Relaxed structures from a DFT study of Al(CH3CH(CH2)CH3)2F adsorbed on Al-terminated NiAl(100)

They can include metastable forms and reference structures, such as a clean host or a free molecule. Learned potentials proposed many of the starting structures, and made any amorphous part.

A slab (Al73C8FH18Ni54), relaxed in rev-vdW-DF2 with the first 72 atoms held:
154
Lattice="12.2214 0 0 0 12.2214 0 0 0 27.5" pbc="T T F"
Al 2.037 0 6
Al 6.111 0 6
Al 10.184 0 6
Al 0 2.037 6
Al 4.074 2.037 6
Al 8.148 2.037 6
Al 2.037 4.074 6
Al 6.111 4.074 6
Al 10.184 4.074 6
Al 0 6.111 6
Al 4.074 6.111 6
Al 8.148 6.111 6
Al 2.037 8.148 6
Al 6.111 8.148 6
Al 10.184 8.148 6
Al 0 10.184 6
Al 4.074 10.184 6
Al 8.148 10.184 6
Ni 0 0 7.44
Ni 4.074 0 7.44
Ni 8.148 0 7.44
Ni 2.037 2.037 7.44
Ni 6.111 2.037 7.44
Ni 10.184 2.037 7.44
Ni 0 4.074 7.44
Ni 4.074 4.074 7.44
Ni 8.148 4.074 7.44
Ni 2.037 6.111 7.44
Ni 6.111 6.111 7.44
Ni 10.184 6.111 7.44
Ni 0 8.148 7.44
Ni 4.074 8.148 7.44
Ni 8.148 8.148 7.44
Ni 2.037 10.184 7.44
Ni 6.111 10.184 7.44
Ni 10.184 10.184 7.44
Al 2.037 0 8.881
Al 6.111 0 8.881
Al 10.184 0 8.881
Al 0 2.037 8.881
Al 4.074 2.037 8.881
Al 8.148 2.037 8.881
Al 2.037 4.074 8.881
Al 6.111 4.074 8.881
Al 10.184 4.074 8.881
Al 0 6.111 8.881
Al 4.074 6.111 8.881
Al 8.148 6.111 8.881
Al 2.037 8.148 8.881
Al 6.111 8.148 8.881
Al 10.184 8.148 8.881
Al 0 10.184 8.881
Al 4.074 10.184 8.881
Al 8.148 10.184 8.881
Ni 0 0 10.321
Ni 4.074 0 10.321
Ni 8.148 0 10.321
Ni 2.037 2.037 10.321
Ni 6.111 2.037 10.321
Ni 10.184 2.037 10.321
Ni 0 4.074 10.321
Ni 4.074 4.074 10.321
Ni 8.148 4.074 10.321
Ni 2.037 6.111 10.321
Ni 6.111 6.111 10.321
Ni 10.184 6.111 10.321
Ni 0 8.148 10.321
Ni 4.074 8.148 10.321
Ni 8.148 8.148 10.321
Ni 2.037 10.184 10.321
Ni 6.111 10.184 10.321
Ni 10.184 10.184 10.321
Al 2.039 0.001 11.767
Al 10.18 0.003 11.772
Al 4.062 2.044 11.78
Al 8.144 2.042 11.791
Al 12.213 2.04 11.803
Al 2.036 4.078 11.777
Al 6.115 4.07 11.788
Al 10.171 4.087 11.78
Al 4.072 6.104 11.775
Al 8.156 6.095 11.779
Al 12.218 6.11 11.778
Al 2.044 8.14 11.77
Al 10.19 8.144 11.787
Al 6.109 8.151 11.763
Al 4.085 10.181 11.758
Al 8.153 10.186 11.771
Al 12.219 10.193 11.774
Al 6.117 12.216 11.775
Ni 6.075 2.033 13.22
Ni 6.107 6.116 13.198
Ni 8.141 8.141 13.181
Ni 0.01 8.177 13.22
Ni 4.093 8.164 13.242
Ni 2.072 10.183 13.203
Ni 4.077 12.199 13.22
Ni 0.009 0.004 13.251
Ni 2.022 2.027 13.25
Ni 10.181 2.088 13.27
Ni 4.066 4.074 13.325
Ni 12.177 4.063 13.272
Ni 2.073 6.112 13.277
Ni 10.162 6.09 13.341
Ni 6.099 10.171 13.265
Ni 10.194 10.196 13.315
Ni 8.147 12.183 13.272
Ni 8.174 4.087 13.361
Al 6.1 0.004 14.633
Al 10.194 0.048 14.576
Al 4.059 1.999 14.641
Al 8.101 2.001 14.607
Al 1.992 4.061 14.592
Al 6.112 4.071 14.642
Al 4.106 6.138 14.634
Al 0.027 6.154 14.558
Al 8.095 6.168 14.638
Al 6.125 8.132 14.642
Al 2.051 8.166 14.622
Al 10.184 8.15 14.644
Al 8.133 10.137 14.613
Al 0.052 10.184 14.621
Al 4.072 10.186 14.637
Al 2.054 12.203 14.63
Al 10.2 4.074 14.71
Al 0.038 1.986 14.76
F 10.374 4.007 16.524
H 10.168 12.014 16.644
H 1.796 4.218 16.76
Al 11.462 2.586 17.205
H 0.01 5.835 17.489
H 1.64 6.569 17.56
H 9.092 1.783 17.794
H 0.143 12.03 17.784
C 10.181 12.135 17.78
C 1.621 4.402 17.873
H 8.036 11.751 17.882
C 0.993 5.787 17.991
H 9.04 10.276 17.985
H 11.564 10.451 17.983
C 10.097 1.409 18.073
H 3.671 5.143 18.078
C 11.499 11.521 18.24
C 8.977 11.338 18.278
C 0.682 3.309 18.379
H 3.492 3.389 18.35
C 3.012 4.367 18.505
H 1.268 2.4 18.623
H 0.827 6.033 19.053
H 10.17 1.551 19.17
H 0.234 3.636 19.338
H 11.592 11.612 19.335
H 8.927 11.384 19.378
H 2.939 4.541 19.591

A slab (Al73C8FH18Ni54), relaxed in rev-vdW-DF2 with the first 72 atoms held:
154
Lattice="12.2214 0 0 0 12.2214 0 0 0 27.5" pbc="T T F"
Al 2.037 0 6
Al 6.111 0 6
Al 10.184 0 6
Al 0 2.037 6
Al 4.074 2.037 6
Al 8.148 2.037 6
Al 2.037 4.074 6
Al 6.111 4.074 6
Al 10.184 4.074 6
Al 0 6.111 6
Al 4.074 6.111 6
Al 8.148 6.111 6
Al 2.037 8.148 6
Al 6.111 8.148 6
Al 10.184 8.148 6
Al 0 10.184 6
Al 4.074 10.184 6
Al 8.148 10.184 6
Ni 0 0 7.44
Ni 4.074 0 7.44
Ni 8.148 0 7.44
Ni 2.037 2.037 7.44
Ni 6.111 2.037 7.44
Ni 10.184 2.037 7.44
Ni 0 4.074 7.44
Ni 4.074 4.074 7.44
Ni 8.148 4.074 7.44
Ni 2.037 6.111 7.44
Ni 6.111 6.111 7.44
Ni 10.184 6.111 7.44
Ni 0 8.148 7.44
Ni 4.074 8.148 7.44
Ni 8.148 8.148 7.44
Ni 2.037 10.184 7.44
Ni 6.111 10.184 7.44
Ni 10.184 10.184 7.44
Al 2.037 0 8.881
Al 6.111 0 8.881
Al 10.184 0 8.881
Al 0 2.037 8.881
Al 4.074 2.037 8.881
Al 8.148 2.037 8.881
Al 2.037 4.074 8.881
Al 6.111 4.074 8.881
Al 10.184 4.074 8.881
Al 0 6.111 8.881
Al 4.074 6.111 8.881
Al 8.148 6.111 8.881
Al 2.037 8.148 8.881
Al 6.111 8.148 8.881
Al 10.184 8.148 8.881
Al 0 10.184 8.881
Al 4.074 10.184 8.881
Al 8.148 10.184 8.881
Ni 0 0 10.321
Ni 4.074 0 10.321
Ni 8.148 0 10.321
Ni 2.037 2.037 10.321
Ni 6.111 2.037 10.321
Ni 10.184 2.037 10.321
Ni 0 4.074 10.321
Ni 4.074 4.074 10.321
Ni 8.148 4.074 10.321
Ni 2.037 6.111 10.321
Ni 6.111 6.111 10.321
Ni 10.184 6.111 10.321
Ni 0 8.148 10.321
Ni 4.074 8.148 10.321
Ni 8.148 8.148 10.321
Ni 2.037 10.184 10.321
Ni 6.111 10.184 10.321
Ni 10.184 10.184 10.321
Al 2.041 0.004 11.809
Al 6.11 0.002 11.785
Al 10.199 0.006 11.776
Al 0.002 2.038 11.777
Al 4.085 2.049 11.777
Al 8.148 2.034 11.785
Al 2.04 4.072 11.787
Al 6.1 4.062 11.776
Al 10.185 4.068 11.773
Al 4.069 6.109 11.786
Al 8.153 6.115 11.766
Al 12.214 6.104 11.77
Al 6.106 8.149 11.772
Al 10.177 8.14 11.76
Al 2.043 8.159 11.776
Al 0.001 10.186 11.771
Al 4.078 10.185 11.775
Al 8.143 10.176 11.771
Ni 8.149 4.08 13.192
Ni 2.027 6.133 13.208
Ni 6.117 6.11 13.185
Ni 12.193 8.138 13.211
Ni 10.178 10.156 13.214
Ni 8.173 12.213 13.201
Ni 4.074 0.046 13.27
Ni 2.084 2.031 13.274
Ni 6.093 2.046 13.336
Ni 10.195 2.036 13.331
Ni 4.082 4.055 13.337
Ni 12.185 4.079 13.258
Ni 10.174 6.126 13.263
Ni 8.164 8.137 13.263
Ni 4.072 8.157 13.329
Ni 6.117 10.148 13.264
Ni 2.037 10.195 13.263
Ni 0.014 12.218 13.273
Al 0.05 2.039 14.589
Al 8.142 2.032 14.642
Al 2 4.118 14.606
Al 6.161 4.126 14.622
Al 10.148 4.096 14.625
Al 0.003 6.118 14.637
Al 4.071 6.104 14.642
Al 8.131 6.095 14.64
Al 1.992 8.146 14.615
Al 6.134 8.106 14.62
Al 10.191 8.153 14.641
Al 4.075 10.234 14.585
Al 8.158 10.189 14.636
Al 12.207 10.164 14.622
Al 6.16 12.186 14.603
Al 10.181 12.177 14.613
Al 4.076 2.037 14.688
Al 2.003 12.178 14.782
F 3.996 1.956 16.492
H 12.211 1.947 16.7
H 4.076 10.139 16.677
Al 2.765 0.681 17.218
H 1.842 10.012 17.749
H 12.128 11.898 17.703
H 10.547 0.489 17.842
C 0.038 1.853 17.837
C 4.017 10.198 17.817
H 2.698 8.453 17.88
H 10.412 3.013 18.021
H 5.23 8.381 17.976
H 6.171 9.899 17.975
H 5.037 12.093 18.044
H 1.908 2.908 18.115
H 11.906 3.992 18.06
C 11.597 0.521 18.174
C 1.515 1.878 18.225
C 2.713 9.507 18.201
C 4.021 11.678 18.188
C 5.237 9.43 18.32
C 11.457 3.037 18.373
H 11.61 0.361 19.266
H 1.593 1.643 19.305
H 2.585 9.53 19.296
H 3.817 11.761 19.274
H 5.248 9.425 19.422
H 11.445 3.014 19.475

A slab (Al73C8FH18Ni54), relaxed in rev-vdW-DF2 with the first 72 atoms held:
154
Lattice="12.2214 0 0 0 12.2214 0 0 0 27.5" pbc="T T F"
Al 2.037 0 6
Al 6.111 0 6
Al 10.184 0 6
Al 0 2.037 6
Al 4.074 2.037 6
Al 8.148 2.037 6
Al 2.037 4.074 6
Al 6.111 4.074 6
Al 10.184 4.074 6
Al 0 6.111 6
Al 4.074 6.111 6
Al 8.148 6.111 6
Al 2.037 8.148 6
Al 6.111 8.148 6
Al 10.184 8.148 6
Al 0 10.184 6
Al 4.074 10.184 6
Al 8.148 10.184 6
Ni 0 0 7.44
Ni 4.074 0 7.44
Ni 8.148 0 7.44
Ni 2.037 2.037 7.44
Ni 6.111 2.037 7.44
Ni 10.184 2.037 7.44
Ni 0 4.074 7.44
Ni 4.074 4.074 7.44
Ni 8.148 4.074 7.44
Ni 2.037 6.111 7.44
Ni 6.111 6.111 7.44
Ni 10.184 6.111 7.44
Ni 0 8.148 7.44
Ni 4.074 8.148 7.44
Ni 8.148 8.148 7.44
Ni 2.037 10.184 7.44
Ni 6.111 10.184 7.44
Ni 10.184 10.184 7.44
Al 2.037 0 8.881
Al 6.111 0 8.881
Al 10.184 0 8.881
Al 0 2.037 8.881
Al 4.074 2.037 8.881
Al 8.148 2.037 8.881
Al 2.037 4.074 8.881
Al 6.111 4.074 8.881
Al 10.184 4.074 8.881
Al 0 6.111 8.881
Al 4.074 6.111 8.881
Al 8.148 6.111 8.881
Al 2.037 8.148 8.881
Al 6.111 8.148 8.881
Al 10.184 8.148 8.881
Al 0 10.184 8.881
Al 4.074 10.184 8.881
Al 8.148 10.184 8.881
Ni 0 0 10.321
Ni 4.074 0 10.321
Ni 8.148 0 10.321
Ni 2.037 2.037 10.321
Ni 6.111 2.037 10.321
Ni 10.184 2.037 10.321
Ni 0 4.074 10.321
Ni 4.074 4.074 10.321
Ni 8.148 4.074 10.321
Ni 2.037 6.111 10.321
Ni 6.111 6.111 10.321
Ni 10.184 6.111 10.321
Ni 0 8.148 10.321
Ni 4.074 8.148 10.321
Ni 8.148 8.148 10.321
Ni 2.037 10.184 10.321
Ni 6.111 10.184 10.321
Ni 10.184 10.184 10.321
Al 2.029 0.008 11.775
Al 6.128 0.004 11.779
Al 10.194 0.014 11.791
Al 8.165 2.042 11.787
Al 12.214 2.039 11.797
Al 4.075 2.057 11.794
Al 2.048 4.076 11.784
Al 6.113 4.077 11.799
Al 10.168 4.062 11.801
Al 4.074 6.098 11.776
Al 8.145 6.09 11.773
Al 12.214 6.111 11.756
Al 6.109 8.115 11.767
Al 10.186 8.144 11.755
Al 2.027 8.16 11.755
Al 0.008 10.196 11.763
Al 4.061 10.185 11.756
Al 8.157 10.188 11.765
Ni 4.089 0.02 13.142
Ni 6.135 2.051 13.224
Ni 0.011 4.098 13.249
Ni 1.993 6.15 13.198
Ni 10.214 6.146 13.223
Ni -0.001 8.161 13.23
Ni 4.035 8.17 13.202
Ni 8.163 8.15 13.242
Ni 6.114 10.133 13.174
Ni 10.209 10.159 13.18
Ni 8.141 0.015 13.284
Ni 2.057 2.055 13.276
Ni 4.113 4.047 13.315
Ni 6.107 6.065 13.303
Ni 2.011 10.183 13.259
Ni 0.041 12.215 13.287
Ni 10.159 2.021 13.364
Ni 8.071 4.025 13.387
Al 8.185 6.127 14.547
Al 2.117 0.01 14.638
Al 0.019 2.052 14.631
Al 2.057 4.109 14.622
Al 10.187 4.107 14.605
Al 4.018 6.149 14.567
Al 12.219 6.13 14.639
Al 6.08 8.149 14.59
Al 2.028 8.153 14.628
Al 10.199 8.17 14.631
Al 4.066 10.2 14.6
Al 8.165 10.17 14.607
Al 12.211 10.182 14.64
Al 6.06 12.07 14.636
Al 10.204 12.153 14.623
Al 8.117 1.988 14.696
Al 4.118 1.981 14.76
Al 6.055 4.098 14.851
F 7.646 1.903 16.473
H 7.695 6.015 16.508
Al 5.855 1.248 16.743
C 6.08 4.558 16.851
H 5.095 5.039 17.005
H 8.741 3.935 17.423
C 7.189 5.473 17.382
H 6.044 3.663 17.496
H 5.905 7.208 17.702
H 3.489 2.808 17.886
C 8.315 4.712 18.076
C 6.652 6.611 18.25
H 9.125 5.392 18.381
H 3.574 0.392 18.518
H 7.459 7.284 18.58
C 5.592 1.158 18.7
C 3.45 2.491 18.941
H 6.1 0.228 19.02
H 7.927 4.211 18.977
C 4.117 1.128 19.145
H 6.159 6.196 19.144
H 6.124 1.982 19.211
H 2.392 2.469 19.246
H 3.96 3.264 19.542
C 3.984 0.678 20.603
H 4.425 11.903 20.753
H 2.929 0.636 20.916
H 4.508 1.381 21.271

A slab (Al73C8FH18Ni54), relaxed in rev-vdW-DF2 with the first 72 atoms held:
154
Lattice="12.2214 0 0 0 12.2214 0 0 0 27.5" pbc="T T F"
Al 2.037 0 6
Al 6.111 0 6
Al 10.184 0 6
Al 0 2.037 6
Al 4.074 2.037 6
Al 8.148 2.037 6
Al 2.037 4.074 6
Al 6.111 4.074 6
Al 10.184 4.074 6
Al 0 6.111 6
Al 4.074 6.111 6
Al 8.148 6.111 6
Al 2.037 8.148 6
Al 6.111 8.148 6
Al 10.184 8.148 6
Al 0 10.184 6
Al 4.074 10.184 6
Al 8.148 10.184 6
Ni 0 0 7.44
Ni 4.074 0 7.44
Ni 8.148 0 7.44
Ni 2.037 2.037 7.44
Ni 6.111 2.037 7.44
Ni 10.184 2.037 7.44
Ni 0 4.074 7.44
Ni 4.074 4.074 7.44
Ni 8.148 4.074 7.44
Ni 2.037 6.111 7.44
Ni 6.111 6.111 7.44
Ni 10.184 6.111 7.44
Ni 0 8.148 7.44
Ni 4.074 8.148 7.44
Ni 8.148 8.148 7.44
Ni 2.037 10.184 7.44
Ni 6.111 10.184 7.44
Ni 10.184 10.184 7.44
Al 2.037 0 8.881
Al 6.111 0 8.881
Al 10.184 0 8.881
Al 0 2.037 8.881
Al 4.074 2.037 8.881
Al 8.148 2.037 8.881
Al 2.037 4.074 8.881
Al 6.111 4.074 8.881
Al 10.184 4.074 8.881
Al 0 6.111 8.881
Al 4.074 6.111 8.881
Al 8.148 6.111 8.881
Al 2.037 8.148 8.881
Al 6.111 8.148 8.881
Al 10.184 8.148 8.881
Al 0 10.184 8.881
Al 4.074 10.184 8.881
Al 8.148 10.184 8.881
Ni 0 0 10.321
Ni 4.074 0 10.321
Ni 8.148 0 10.321
Ni 2.037 2.037 10.321
Ni 6.111 2.037 10.321
Ni 10.184 2.037 10.321
Ni 0 4.074 10.321
Ni 4.074 4.074 10.321
Ni 8.148 4.074 10.321
Ni 2.037 6.111 10.321
Ni 6.111 6.111 10.321
Ni 10.184 6.111 10.321
Ni 0 8.148 10.321
Ni 4.074 8.148 10.321
Ni 8.148 8.148 10.321
Ni 2.037 10.184 10.321
Ni 6.111 10.184 10.321
Ni 10.184 10.184 10.321
Al 2.033 0.003 11.775
Al 10.191 0.001 11.777
Al 0.001 2.035 11.771
Al 4.071 2.045 11.764
Al 8.149 2.025 11.774
Al 2.041 4.067 11.763
Al 6.107 4.075 11.774
Al 10.18 4.086 11.779
Al 4.075 6.116 11.773
Al 8.148 6.107 11.789
Al 12.21 6.124 11.778
Al 6.109 8.144 11.776
Al 10.194 8.139 11.776
Al 2.035 8.155 11.792
Al 0.001 10.185 11.779
Al 4.079 10.177 11.783
Al 8.149 10.176 11.8
Al 6.11 12.219 11.767
Ni 4.079 0.026 13.199
Ni 6.098 2.038 13.236
Ni 8.144 4.03 13.236
Ni 0.008 4.071 13.203
Ni 2.037 6.096 13.179
Ni 8.138 12.198 13.228
Ni 0.01 0.037 13.278
Ni 2.047 2.057 13.265
Ni 10.188 2.058 13.259
Ni 4.062 4.061 13.261
Ni 6.071 6.102 13.258
Ni 10.195 6.133 13.326
Ni 4.084 8.152 13.332
Ni 8.181 8.156 13.268
Ni 12.201 8.151 13.348
Ni 2.049 10.185 13.259
Ni 6.126 10.182 13.275
Ni 10.173 10.155 13.264
Al 2.068 0.015 14.622
Al 6.101 0.012 14.625
Al 4.08 2.029 14.639
Al 8.138 2.004 14.634
Al 0.001 2.068 14.633
Al 2.025 4.091 14.643
Al 6.112 4.063 14.633
Al 10.186 4.083 14.636
Al 0.051 6.069 14.623
Al 4.034 6.089 14.63
Al 8.111 6.066 14.598
Al 2.034 8.126 14.65
Al 6.159 8.14 14.594
Al 0.013 10.23 14.581
Al 4.077 10.233 14.621
Al 10.166 12.22 14.59
Al 10.167 8.146 14.668
Al 8.12 10.237 14.788
F 10.097 8.22 16.471
H 6.166 8.262 16.71
H 11.885 10.331 16.809
Al 8.93 9.539 17.224
H 0.045 0.389 17.723
H 5.986 10.536 17.713
C 6.187 8.365 17.848
H 4.429 9.668 17.798
C 11.731 10.502 17.922
H 9.982 11.783 17.886
H 4.379 7.141 18.006
H 5.904 6.214 18.076
H 1.434 11.542 18.063
H 8.076 7.374 18.231
C 5.47 9.673 18.165
C 10.232 10.74 18.162
C 7.655 8.398 18.267
H 11.673 8.351 18.342
C 0.366 11.716 18.281
C 5.418 7.156 18.377
H 1.085 9.059 18.376
C 0.026 9.245 18.621
H 7.707 8.705 19.33
H 5.441 9.829 19.256
H 10.045 10.678 19.252
H 0.269 11.939 19.356
H 5.386 7.182 19.478
H 12.173 9.37 19.714
